Within harmonic transition-state theory on optB88-vdW//rev-vdW-DF2, the cleavage of adsorbed SiI2 into adsorbed SiI and one I adatom on the Si-terminated (021) face of TiSi2 in the C49 structure (lattice constants ordered a < c < b) (remark: the same calculation in rev-vdW-DF2 missed its lab check on barriers; an adsorbate has partly split; the saddle has no imaginary mode on a rigid slab) is found to have a log₁₀ of the forward rate constant k_f (s⁻¹) at 200 °C of 12.2, a log₁₀ of the forward rate constant k_f (s⁻¹) at 300 °C of 12.2 and a log₁₀ of the forward rate constant k_f (s⁻¹) at 400 °C of 12.2.
the surface reaction CH2CH_ads → C2H2_ads + H_ads on CoSi(100), Co/Si termination was studied in harmonic transition-state theory on r²SCAN+rVV10//rev-vdW-DF2 (remark: the same calculation in rev-vdW-DF2 missed its lab check on barriers; the slab's lower magnetic state isn't used), where its log₁₀ of the forward rate constant k_f (s⁻¹) at 200 °C equals -0.4, its log₁₀ of the forward rate constant k_f (s⁻¹) at 300 °C equals 2.0, its log₁₀ of the forward rate constant k_f (s⁻¹) at 400 °C equals 3.6 and its log10 of the backward rate constant in site⁻¹ s⁻¹ at 300 °C and unit coverages equals 8.3.
Within harmonic transition-state theory on optB88-vdW//rev-vdW-DF2, AlClI2_ad → AlClI_ad + I_ad on Al-terminated γ-TiAl (110) (remark: the same calculation in rev-vdW-DF2 missed its lab check on barriers; no saddle was found on the path) is found to have a log₁₀ of the forward rate constant k_f (s⁻¹) at 200 °C of 12.6, a log₁₀ of the forward rate constant k_f (s⁻¹) at 300 °C of 12.8, a log₁₀ of the forward rate constant k_f (s⁻¹) at 400 °C of 12.9, a log10 of the backward rate constant in site⁻¹ s⁻¹ at 300 °C and unit coverages of 12.5 and a base-10 logarithm of the reactive sticking coefficient at 300 °C of 0.0.
Within harmonic transition-state theory on optB88-vdW//rev-vdW-DF2, H atom transfer from adsorbed CH3CH2CH to the Si-terminated (112) surface of tetragonal MoSi2, leaving CH3CH2C* (remark: the same calculation in rev-vdW-DF2 missed its lab check on barriers) is found to have a log₁₀ of the forward rate constant k_f (s⁻¹) at 200 °C of 6.2, a log₁₀ of the forward rate constant k_f (s⁻¹) at 300 °C of 7.4, a log₁₀ of the forward rate constant k_f (s⁻¹) at 400 °C of 8.3 and a log10 of the backward rate constant in site⁻¹ s⁻¹ at 300 °C and unit coverages of 3.5.
Within harmonic transition-state theory on optB88-vdW//rev-vdW-DF2, the reaction BN* → B* + N* on Ru(0001) (remark: the same calculation in rev-vdW-DF2 missed its lab check on barriers) is found to have a log₁₀ of the forward rate constant k_f (s⁻¹) at 200 °C of 1.7, a log₁₀ of the forward rate constant k_f (s⁻¹) at 300 °C of 3.7, a log₁₀ of the forward rate constant k_f (s⁻¹) at 400 °C of 5.0 and a log10 of the backward rate constant in site⁻¹ s⁻¹ at 300 °C and unit coverages of 0.8.
the surface reaction CHCNCH_ads → CHCNC_ads + H_ads on IrAl(110), Al/Ir termination was studied in harmonic transition-state theory on r²SCAN+rVV10//rev-vdW-DF2 (remark: the same calculation in rev-vdW-DF2 missed its lab check on barriers), where its log₁₀ of the forward rate constant k_f (s⁻¹) at 200 °C equals 1.3, its log₁₀ of the forward rate constant k_f (s⁻¹) at 300 °C equals 3.4, its log₁₀ of the forward rate constant k_f (s⁻¹) at 400 °C equals 4.9 and its log10 of the backward rate constant in site⁻¹ s⁻¹ at 300 °C and unit coverages equals 1.6.
Within harmonic transition-state theory on r²SCAN+rVV10//rev-vdW-DF2, the H-transfer step from adsorbed SiHN(CH3)2 to the Mo(321) surface, SiHN(CH3)2* → SiN(CH3)2* + H* (remark: the same calculation in rev-vdW-DF2 missed its lab check on barriers) is found to have a log₁₀ of the forward rate constant k_f (s⁻¹) at 200 °C of 12.8, a log₁₀ of the forward rate constant k_f (s⁻¹) at 300 °C of 12.9, a log₁₀ of the forward rate constant k_f (s⁻¹) at 400 °C of 13.0 and a log10 of the backward rate constant in site⁻¹ s⁻¹ at 300 °C and unit coverages of 7.1.
Within harmonic transition-state theory on RPBE//rev-vdW-DF2, the reaction CH2CH* + O* → C2H2* + OH* on Ir(111) is found to have a log10 of the forward rate coefficient in s⁻¹ per surface site at 200 °C, for unit coverages of the reactants of 1.0, a log10 of the forward rate coefficient in s⁻¹ per surface site at 300 °C, for unit coverages of the reactants of 3.2, a log10 of the forward rate coefficient in s⁻¹ per surface site at 400 °C, for unit coverages of the reactants of 4.8 and a log10 of the backward rate constant in site⁻¹ s⁻¹ at 300 °C and unit coverages of 2.2.
the formation of C2H6* and Al* from Al(C2H5)* and H* on the Al-terminated Al3Ta (110) facet was studied in harmonic transition-state theory on optB88-vdW//rev-vdW-DF2 (remark: the same calculation in rev-vdW-DF2 missed its lab check on barriers; a lower minimum lies just before the saddle), where its log10 of the forward rate coefficient in s⁻¹ per surface site at 200 °C, for unit coverages of the reactants equals -1.0, its log10 of the forward rate coefficient in s⁻¹ per surface site at 300 °C, for unit coverages of the reactants equals 1.5 and its log10 of the forward rate coefficient in s⁻¹ per surface site at 400 °C, for unit coverages of the reactants equals 3.2.
the dissociation of adsorbed CH3NC(CH3)NCH2 into adsorbed CH3NC(CH3)NCH and adsorbed H on the Ru/Si-terminated (110) surface of CsCl-type RuSi was studied in harmonic transition-state theory on RPBE//rev-vdW-DF2, where its log₁₀ of the forward rate constant k_f (s⁻¹) at 200 °C equals 3.6, its log₁₀ of the forward rate constant k_f (s⁻¹) at 300 °C equals 5.3, its log₁₀ of the forward rate constant k_f (s⁻¹) at 400 °C equals 6.5, its log10 of the backward rate constant in site⁻¹ s⁻¹ at 300 °C and unit coverages equals 9.7 and its base-10 logarithm of the reactive sticking coefficient at 300 °C equals -6.1.
Within harmonic transition-state theory on r²SCAN+rVV10//rev-vdW-DF2, the reaction CO* → C* + O* on Rh(211) (remark: the same calculation in rev-vdW-DF2 missed its lab check on barriers; the slab's lower magnetic state isn't used) is found to have a log₁₀ of the forward rate constant k_f (s⁻¹) at 200 °C of -5.5, a log₁₀ of the forward rate constant k_f (s⁻¹) at 300 °C of -2.5, a log₁₀ of the forward rate constant k_f (s⁻¹) at 400 °C of -0.4, a log10 of the backward rate constant in site⁻¹ s⁻¹ at 300 °C and unit coverages of 1.0 and a base-10 logarithm of the reactive sticking coefficient at 300 °C of 0.0.
Within harmonic transition-state theory on optB88-vdW//rev-vdW-DF2, CH3C(CH2)NC(CH3)NC(CH2)CH3* → CH3C(CH2)NC(CH3)NCCH3* + CH2* on Ni-terminated δ-Ni2Si(100) (b < a < c) (remark: the same calculation in rev-vdW-DF2 missed its lab check on barriers) is found to have a log₁₀ of the forward rate constant k_f (s⁻¹) at 200 °C of -3.1, a log₁₀ of the forward rate constant k_f (s⁻¹) at 300 °C of -0.2, a log₁₀ of the forward rate constant k_f (s⁻¹) at 400 °C of 1.9 and a log10 of the backward rate constant in site⁻¹ s⁻¹ at 300 °C and unit coverages of 9.1.
Within harmonic transition-state theory on r²SCAN+rVV10//rev-vdW-DF2, SiHCl3* → SiHCl2* + Cl* on the Si-terminated CoSi2(111) surface (remark: the same calculation in rev-vdW-DF2 missed its lab check on barriers) is found to have a log₁₀ of the forward rate constant k_f (s⁻¹) at 200 °C of 1.8, a log₁₀ of the forward rate constant k_f (s⁻¹) at 300 °C of 3.7, a log₁₀ of the forward rate constant k_f (s⁻¹) at 400 °C of 5.0, a log10 of the backward rate constant in site⁻¹ s⁻¹ at 300 °C and unit coverages of -4.2 and a base-10 logarithm of the reactive sticking coefficient at 300 °C of -9.1.
Within harmonic transition-state theory on optB88-vdW//rev-vdW-DF2, the surface step AlH2(CH3CH(CH3)O)* → AlH(CH3CH(CH3)O)* + H* on the Al-terminated Al3Ti(110) surface (remark: the same calculation in rev-vdW-DF2 missed its lab check on barriers) is found to have a log₁₀ of the forward rate constant k_f (s⁻¹) at 200 °C of 9.6, a log₁₀ of the forward rate constant k_f (s⁻¹) at 300 °C of 10.3, a log₁₀ of the forward rate constant k_f (s⁻¹) at 400 °C of 10.8, a log10 of the backward rate constant in site⁻¹ s⁻¹ at 300 °C and unit coverages of 10.6 and a base-10 logarithm of the reactive sticking coefficient at 300 °C of 0.0.
Within harmonic transition-state theory on RPBE//rev-vdW-DF2, the loss of Cl from Al(N(CH3)2)Cl* to form Al(N(CH3)2)* and Cl* on the mixed Al/Ni termination of NiAl(110) is found to have a log₁₀ of the forward rate constant k_f (s⁻¹) at 200 °C of 5.3, a log₁₀ of the forward rate constant k_f (s⁻¹) at 300 °C of 6.8, a log₁₀ of the forward rate constant k_f (s⁻¹) at 400 °C of 7.9 and a log10 of the backward rate constant in site⁻¹ s⁻¹ at 300 °C and unit coverages of 12.4.
Within harmonic transition-state theory on r²SCAN+rVV10//rev-vdW-DF2, the reaction Rh(CH3C(O)CC(CH3)O)(acac)* → Rh(acac)* + CH3C(O)CC(CH3)O* on Al/Rh-terminated RhAl(110) (acac: acetylacetonate) (remark: the same calculation in rev-vdW-DF2 missed its lab check on barriers; the barrier may be too low, as DFT didn't follow the whole path) is found to have a log₁₀ of the forward rate constant k_f (s⁻¹) at 200 °C of 8.1, a log₁₀ of the forward rate constant k_f (s⁻¹) at 300 °C of 9.1, a log₁₀ of the forward rate constant k_f (s⁻¹) at 400 °C of 9.8 and a log10 of the backward rate constant in site⁻¹ s⁻¹ at 300 °C and unit coverages of 5.7.
OSiO* → SiO* + O* on the Si-terminated Mo3Si(110) surface was studied in harmonic transition-state theory on rev-vdW-DF2 (remark: this method missed its lab check on barriers), where its log₁₀ of the forward rate constant k_f (s⁻¹) at 200 °C equals 3.0, its log₁₀ of the forward rate constant k_f (s⁻¹) at 300 °C equals 4.7, its log₁₀ of the forward rate constant k_f (s⁻¹) at 400 °C equals 5.9 and its log10 of the backward rate constant in site⁻¹ s⁻¹ at 300 °C and unit coverages equals 8.5.
Within harmonic transition-state theory on r²SCAN+rVV10//rev-vdW-DF2, the dissociation of Al(CH3CH(CH2)CH3)Cl* into AlCl* and CH3CH(CH2)CH3* on Al/Sc-terminated Al3Sc(111) (remark: the same calculation in rev-vdW-DF2 missed its lab check on barriers) is found to have a log₁₀ of the forward rate constant k_f (s⁻¹) at 200 °C of 0.2, a log₁₀ of the forward rate constant k_f (s⁻¹) at 300 °C of 2.5, a log₁₀ of the forward rate constant k_f (s⁻¹) at 400 °C of 4.0 and a log10 of the backward rate constant in site⁻¹ s⁻¹ at 300 °C and unit coverages of 5.0.
Within harmonic transition-state theory on r²SCAN+rVV10//rev-vdW-DF2, the reaction CH2NH2* → CHNH2* + H* on Si-terminated tetragonal WSi2(112) (remark: the same calculation in rev-vdW-DF2 missed its lab check on barriers; the barrier may be too low, as DFT didn't follow the whole path) is found to have a log₁₀ of the forward rate constant k_f (s⁻¹) at 200 °C of 1.7, a log₁₀ of the forward rate constant k_f (s⁻¹) at 300 °C of 3.8 and a log₁₀ of the forward rate constant k_f (s⁻¹) at 400 °C of 5.2.
Within harmonic transition-state theory on optB88-vdW//rev-vdW-DF2, the H2* + Cl* → HCl* + H* step on the Al/Co-terminated (110) facet of CoAl (remark: the same calculation in rev-vdW-DF2 missed its lab check on barriers; only an estimate, as no saddle converged) is found to have a log10 of the forward rate coefficient in s⁻¹ per surface site at 200 °C, for unit coverages of the reactants of -3.9, a log10 of the forward rate coefficient in s⁻¹ per surface site at 300 °C, for unit coverages of the reactants of -1.5, a log10 of the forward rate coefficient in s⁻¹ per surface site at 400 °C, for unit coverages of the reactants of 0.2 and a log10 of the backward rate constant in site⁻¹ s⁻¹ at 300 °C and unit coverages of 5.5.
the reaction MoO2(NH2)Cl* → MoO2Cl* + NH2* on Mo/N-terminated β-Mo2N(001) was studied in harmonic transition-state theory on RPBE//rev-vdW-DF2, where its log₁₀ of the forward rate constant k_f (s⁻¹) at 200 °C equals 3.8, its log₁₀ of the forward rate constant k_f (s⁻¹) at 300 °C equals 5.4, its log₁₀ of the forward rate constant k_f (s⁻¹) at 400 °C equals 6.6 and its log10 of the backward rate constant in site⁻¹ s⁻¹ at 300 °C and unit coverages equals 11.5.
Within harmonic transition-state theory on r²SCAN+rVV10//rev-vdW-DF2, the reaction Ti(cyclo[CCHCHCHCH])(Cp)* → Ti(Cp)* + cyclo[CCHCHCHCH]* on Si-terminated TiSi(210) (axes b < c < a) (remark: the same calculation in rev-vdW-DF2 missed its lab check on barriers) is found to have a log₁₀ of the forward rate constant k_f (s⁻¹) at 200 °C of 8.9, a log₁₀ of the forward rate constant k_f (s⁻¹) at 300 °C of 9.5, a log₁₀ of the forward rate constant k_f (s⁻¹) at 400 °C of 10.0 and a log10 of the backward rate constant in site⁻¹ s⁻¹ at 300 °C and unit coverages of 9.9.
Within harmonic transition-state theory on r²SCAN+rVV10//rev-vdW-DF2, AlClI2* → AlI2* + Cl* on the Al-terminated θ-CuAl2(001) surface (remark: the same calculation in rev-vdW-DF2 missed its lab check on barriers) is found to have a log₁₀ of the forward rate constant k_f (s⁻¹) at 200 °C of 8.5, a log₁₀ of the forward rate constant k_f (s⁻¹) at 300 °C of 9.2, a log₁₀ of the forward rate constant k_f (s⁻¹) at 400 °C of 9.7, a log10 of the backward rate constant in site⁻¹ s⁻¹ at 300 °C and unit coverages of 8.9 and a base-10 logarithm of the reactive sticking coefficient at 300 °C of 0.0.